formula  theory  density of electronic states g(E) within roughly 0.4 eV on either side of the Fermi level [states/eV per atom]
V4AlC3 MAX phase  DFT-PBEsol  0.415